HfZrO4 (Pc), Zn migration by the interstitial mechanism, an ordered alloy, path: the lowest for long-range travel along one line, charge 0 by HSE06 (remark: a rival form or path lies close; not checked against measurements) -> volume of migration, defined as +∂E_m/∂p 4.4 Å³, ∂E_m/∂ε_biax in the (001) plane, tensile strain positive -138 meV/%, strain sensitivity of the diffusion (migration) barrier, ∂E_m/∂ε, uniaxial stress along [100], tension positive -107 meV/%